Simulation summary

crystal	symmetry	functional	lowest optical phonon at the zone centre (negative if imaginary) [cm⁻¹]
As1 Ga1 In4 P4	No. 119	PET-OMat-S (machine-learned potential)	48.23